Calculated properties

According to PBE+SOC, rocksalt RbBr (Fm-3m) (at 2 gigapascals) has an electron effective mass m* of 0.36 m₀. At the GGA-PBE level, CuAu-ordered InGaP2 (P-4m2) shows a lowest optical phonon frequency at Γ (imaginary shown as negative) of 80.57 cm⁻¹.